Computed values

When SbMe3 adsorbed on hydroxylated α-Al2O3(0001), with 15.3 bridging OH per nm² (associative (non-dissociative) adsorption at 0.73 nm⁻²) is calculated with ωB97M-V//r2SCAN+rVV10 (remark: not checked against measurements), the binding energy to the surface (negative if bound) is -0.60 eV.
We ran ωB97M-V//r2SCAN+rVV10 on GeCl₄ on hydroxylated α-quartz SiO₂(0001) with 9.7 geminal (Q2) silanols per nm² (associative (non-dissociative) adsorption at 0.70 nm⁻²) (remark: the same calculation in r2SCAN+rVV10 missed its lab check) and found that its binding energy to the surface (negative if bound) is -0.44 eV.
When an O atom (in ClMoO2; bonded to Mo) of the adsorbed product of the step MoO2Cl2 → MoO2Cl* + Cl* on bare rutile SnO2(110) (coverage 0.78 per nm²) is calculated with r2SCAN on r2SCAN+rVV10 geometries (remark: the product may have lower forms), the atoms-in-molecules (AIM) charge on O in the ground state is -0.70 e.
When CoHF⁻(g) → CoF⁻(g) + H(g) is calculated with ωB97M-V//ωB97X-D3(BJ) (remark: not checked against measurements), the ΔE_diss(0 K) is 3.11 eV.
When HfCl4 adsorbed on a full inhibitor layer of 3-hexyne (bound by hexyne → C6H9* + ½ H2; 3.0 per nm²) on Pt(111) (clean surface) (1.67 nm² supercell) is calculated with optB88-vdW//r2SCAN+rVV10 (remark: not checked against measurements), the adsorption energy of the intact molecule, negative when bound is -0.63 eV.
We ran ωB97M-V//ωB97X-D3(BJ) on the gas-phase abstraction Ir(MeCp)(cod) + CH3 → Ir(cyclo[C(CH2)CHCHCHCH])(cod) + CH4 (cod: 1,5-cyclooctadiene) (remark: this method missed its lab check on transition metals' reaction enthalpies) and found that its 298 K reaction enthalpy is -52.0 kJ/mol, its reaction Gibbs energy ΔrG at 100 °C and 1 bar is -48.6 kJ/mol, its reaction Gibbs energy ΔrG at 200 °C and 1 bar is -47.6 kJ/mol, its reaction Gibbs energy ΔrG at 300 °C and 1 bar is -46.5 kJ/mol and its reaction Gibbs energy ΔrG at 400 °C and 1 bar is -45.3 kJ/mol.
We ran r2SCAN-D4//ωB97X-D3(BJ) on the gas-phase ion-pair formation e⁻ + Zn(SiMe3) → Zn⁺ + SiMe3⁻ + e⁻ (remark: not checked against measurements) and found that its 0 K thermochemical threshold energy is 9.40 eV.
We ran HISS on a (Si2Ga)≡N• dangling bond near the Si₃N₄/polar GaN interfaces (1.3 Å into the amorphous Si3N4 from interface 1, the Ga face, (0001), of GaN against Si3N4, total charge +1, reaction: N-H + H on an anion → bare N + H2) (remark: one path at one site in one model; the bonds that change differ from those named; more than one step, with one saddle converged; a lower spin state wasn't relaxed; no saddle lies above both ends; not checked against measurements) and found that its forward activation energy is 5.92 eV.
We ran PBEsol ΔSCF on r2SCAN+rVV10 geometries on a surface Mg atom (bonded to 3 F and 2 O, and to O of the adsorbate; 0.6 Å below the adsorbate-free surface's top heavy atom; one of 3 alike) beside adsorbed atomic O on fluorinated MgO(111), with 13.1 bridging F per nm² (areal coverage of 1.09 per square nanometer) (remark: its lab check passed, but had no case like this; a bond of the surface opens) and found that its Mg 2p3/2 binding energy shift relative to the substrate peak is 1.01 eV.
We ran HSE06 on r2SCAN geometries on an In atom (neighbours O at 2.04, 2.12, 2.13, 2.20 and 2.31 Å; nearest metal Zn at 3.18 Å; 4.33 Å from the defect) at interstitial H (charge 0; as H on metal; nearest metals Zn at 1.7 Å, Zn at 2.0 Å, In at 3.1 Å, Ga at 3.1 Å and Zn at 3.3 Å) in amorphous 2:1:2 indium-gallium-zinc oxide (remark: a learned potential made the glass; the structure isn't a minimum in HSE06; this method's Ga and In couplings were 30 to 70% too small in two measured radicals; the isotropic part lacks core polarization; this form is never the stable one in HSE06) and found that its isotropic hyperfine constant A_iso of ¹¹⁵In is -62.3 MHz, its smallest-magnitude principal value of the ¹¹⁵In hyperfine tensor is -58.6 MHz, its principal ¹¹⁵In hyperfine coupling constant of intermediate magnitude is -63.8 MHz and its largest-magnitude eigenvalue of the In-115 hyperfine matrix is -64.4 MHz.
When the initial complex of MoO₂F₂ with Zn(C₂H₅)₂ on the gas-phase ligand-exchange pathway to MoO₂(C₂H₅)F + Zn(C₂H₅)F (total electron spin 0) is calculated with ωB97X-D3(BJ), the zinc–fluorine distance for the bond that the reaction forms is 2.85 Å and the bond order (Mayer) of the Zn–F bond formed on going from reactants to products is 0.02.
When an In atom (bonded to 5 O; 3.92 Å from the defect) at an O vacancy holding two H (charge 0; as two H on metals; the missing O was bonded to 3 In and 1 Ga; nearest metals In at 2.2 Å, In at 2.2 Å, In at 2.2 Å, Ga at 2.3 Å and In at 3.1 Å) in amorphous 4:1:1 indium-gallium-zinc oxide is calculated with LAK on r2SCAN geometries (remark: such values missed their lab check, which had only other elements; a learned potential made the glass), the ¹¹⁵In NMR quadrupolar coupling parameter C_Q is -74 MHz.